Calculated properties

Q: What does HSE03 give for RuRh5Al6(001) [Immm] (12.6 Å slab)?
A: The theoretical energy gap is 0.0 eV.

Q: What does BEEF-vdW give for a (101)-oriented film of ZrTiAg (about 10 Å thick, with lithium in place of the outermost silver)?
A: The theoretical energy gap is 0.0 eV.